Simulation summary

When B(Al)-N(i) in wurtzite aluminum nitride (charge -1, atom: Al with 5 N at 1.85 to 2.16 Å, 2.2 Å from the defect) is calculated with PBEsol ΔSCF on r²SCAN geometries (remark: such values missed their lab check, which had only other elements), the ΔE_B(Al 2p) relative to the perfect crystal is -0.62 eV.
When an Al atom (bonded to 5 O at 1.78 to 1.97 Å; 1.9 Å into the amorphous Al2O3 from the interface) in a stack of Al2O3-covered Si(001) is calculated with PBEsol ΔSCF on HSE06 geometries (remark: atoms' shifts narrowly missed their lab check; one small model of the interface; the frozen core made Al's shifts 12% off in test molecules), the Al 2p XPS peak shift towards higher binding energy from the average position inside the amorphous Al2O3 is -0.10 eV, the initial-state shift ΔE_B of the Al 2p level relative to its mean in the interior of the amorphous Al2O3 is 0.21 eV and the Al 2p binding-energy shift due to final-state effects (reference: average line inside the amorphous Al2O3 film) is -0.31 eV.
When V(O) in corundum (alumina) (charge +2, atom: Al with 5 O at 1.78 to 1.94 Å, 2.2 Å from the defect) is calculated with HSE06 ΔSCF on r²SCAN geometries (remark: such values missed their lab check, which had only other elements), the ΔE_B(Al 2p) relative to the perfect crystal is 1.07 eV.
We ran HSE06 ΔSCF on an Al atom (bonded to 5 O at 1.82 to 1.94 Å; 5.6 Å into the amorphous Al2O3 from the interface) in a stack of a-Al2O3/bixbyite In2O3(001) (remark: atoms' shifts narrowly missed their lab check; one small model of the interface; the frozen core made Al's shifts 12% off in test molecules) and found that its Al 2p XPS peak shift towards higher binding energy from the average position inside the amorphous Al2O3 is 0.14 eV.
We ran r²SCAN ΔSCF on an Al atom (bonded to 4 O at 1.86 to 1.99 Å and 1 N at 1.92 Å; 2.1 Å into the amorphous Al2O3 from the electrode's outer plane) in a stack of Al2O3 (amorphous) contacted on both sides by TiN(001) (remark: atoms' shifts narrowly missed their lab check; one small model of the interface; the stack has a lower, rebuilt form; the shift's zero is unsure by a few tenths of an eV; the frozen core made Al's shifts 12% off in test molecules) and found that its Al 2p CLS vs. mean BE in a-Al2O3 at 3–5.5 Å from the metal is -0.23 eV.
When an Al atom (bonded to 1 H at 1.66 Å and 5 O at 1.84 to 2.23 Å; bonded to the added H; 2.0 Å into the amorphous Al2O3 from the interface) at interstitial H (charge -1; 1.5 Å into the amorphous Al2O3 from the interface) in a stack of amorphous Al2O3 on amorphous SiO2 is calculated with r²SCAN ΔSCF on HSE06 geometries (remark: atoms' shifts narrowly missed their lab check; one small model of the interface; the frozen core made Al's shifts 12% off in test molecules), the ΔBE (Al 2p, same atom, with defect minus without) is -0.91 eV.
When an Al atom (bonded to 5 O at 1.82 to 1.97 Å; 2.6 Å from the defect's centre; 1.9 Å into the amorphous Al2O3 from the interface) at interstitial H (charge +1; 1.1 Å into the amorphous Al2O3 from the interface) in a stack of amorphous Al2O3 on an amorphous InGaZn4O7 substrate is calculated with HSE06 ΔSCF (remark: atoms' shifts narrowly missed their lab check; one small model of the interface; the frozen core made Al's shifts 12% off in test molecules), the Al 2p chemical shift from the average binding energy in the bulk-like region of the amorphous Al2O3 in the absence of the defect is 0.88 eV.
We ran HSE06 ΔSCF on r²SCAN geometries on Al on Ge's site next to a vacancy of O in rutile GeO2 (P42/mnm) (charge +1, atom: Al with 5 O at 1.76 to 1.88 Å, part of the defect) (remark: such values missed their lab check, which had only other elements) and found that its Al 2p core-level binding energy shift relative to substitutional Al on the Ge site in charge state -1 is 1.06 eV.
We ran HSE06 ΔSCF on an Al atom (bonded to 4 O at 1.74 to 1.79 Å; 2.2 Å from the defect's centre; 4.8 Å into the amorphous Al2O3 from the interface at the Ga face (0001) of Al0.25Ga0.75N) at an O vacancy (charge +2; 3.9 Å into the amorphous Al2O3 from the interface at the N face (000-1) of Al0.25Ga0.75N) in a stack of Al2O3/Al0.25Ga0.75N(0001) interface (remark: atoms' shifts narrowly missed their lab check; one small model of the interface; the glass has partly ordered; includes a wider rearrangement of the stack; atoms move off their sites; the frozen core made Al's shifts 12% off in test molecules; includes this model's interface dipole) and found that its shift in the aluminum 2p core-electron binding energy from its mean inside the pristine Al0.25Ga0.75N is 1.76 eV.
We ran PBEsol ΔSCF on HSE06 geometries on an Al atom (bonded to 4 O at 1.72 to 2.02 Å; 1.8 Å from the defect's centre; 1.6 Å into the amorphous Al2O3 from the interface) at an O vacancy (charge 0; 1.9 Å into the amorphous Al2O3 from the interface) in a stack of amorphous HfO2 on an amorphous Al2O3 substrate (remark: atoms' shifts narrowly missed their lab check; one small model of the interface; the frozen core made Al's shifts 12% off in test molecules) and found that its ΔBE (Al 2p, same atom, with defect minus without) is -0.66 eV, its Al 2p chemical shift due to initial-state effects, relative to the same atom in the defect-free system is -0.23 eV and its final-state contribution to the Al 2p core-level shift relative to the same atom without the defect is -0.43 eV.
We ran HSE06 ΔSCF on r²SCAN geometries on Al(Ga)-O(i) in monoclinic IGZO (InGaZnO4) (P2/m) (Ga and Zn ordered in rows, charge -2, atom: Al with 5 O at 1.74 to 2.12 Å, part of the defect) (remark: such values missed their lab check, which had only other elements) and found that its Al 2p core-level binding energy shift relative to substitutional Al on the Ga site in charge state 0 is -0.99 eV.
We ran r²SCAN ΔSCF on HSE06 geometries on an Al atom (bonded to 4 O at 1.77 to 2.04 Å and 1 N at 2.00 Å; bonded to the added N; 0.3 Å into the amorphous In3GaZn2O8 from the interface) at an O vacancy with added NH (charge 0; 1.1 Å into the amorphous In3GaZn2O8 from the interface) in a stack of amorphous Al2O3 on an amorphous In3GaZn2O8 substrate (remark: atoms' shifts narrowly missed their lab check; one small model of the interface; the frozen core made Al's shifts 12% off in test molecules; includes this model's interface dipole) and found that its Al 2p chemical shift from the average binding energy in the bulk-like region of the amorphous Al2O3 in the absence of the defect is -0.57 eV.
We ran HSE06 ΔSCF on an Al atom (bonded to 3 O at 1.79 to 1.86 Å and 1 Al at 2.69 Å; 1.6 Å from the defect's centre; 5.4 Å into the amorphous Al2O3 from the interface) at an O vacancy (charge 0; 5.8 Å into the amorphous Al2O3 from the interface) in a stack of Al2O3/In0.5Ga0.5As(001) with the substrate ending in a cation plane (remark: atoms' shifts narrowly missed their lab check; one small model of the interface; the alloy is an ordered stand-in; the frozen core made Al's shifts 12% off in test molecules) and found that its ΔBE (Al 2p, same atom, with defect minus without) is -0.87 eV.
We ran r²SCAN ΔSCF on HSE06 geometries on an Al atom (bonded to 4 O at 1.75 to 1.79 Å; 3.4 Å into the amorphous Al2O3 from the interface) in a stack of interface model of orthorhombic Hf0.5Zr0.5O2(100) on a-Al2O3 (remark: atoms' shifts narrowly missed their lab check; one small model of the interface; the alloy is an ordered stand-in; the frozen core made Al's shifts 12% off in test molecules) and found that its Al 2p XPS peak shift towards higher binding energy from the average position inside the amorphous Al2O3 is 0.28 eV.
We ran HSE06 ΔSCF on an Al atom (bonded to 5 O at 1.81 to 1.98 Å; 5.6 Å into the amorphous Al2O3 from the interface) in a stack of amorphous ZrO2 on an amorphous Al2O3 substrate (remark: atoms' shifts narrowly missed their lab check; one small model of the interface; the frozen core made Al's shifts 12% off in test molecules) and found that its Al 2p XPS peak shift towards higher binding energy from the average position inside the amorphous Al2O3 is -0.11 eV.
When an Al atom (bonded to 7 Ti at 2.73 to 2.89 Å and 2 Hf at 2.76 to 3.02 Å; in the electrode's outer plane) in a stack of HfO2 (amorphous) contacted on both sides by Ti3AlC(001) is calculated with LAK ΔSCF on r²SCAN geometries (remark: atoms' shifts narrowly missed their lab check; one small model of the interface; the stack's own moments are left out; the frozen core made Al's shifts 12% off in test molecules), the Al 2p BE shift vs. the electrode-interior average is -0.55 eV.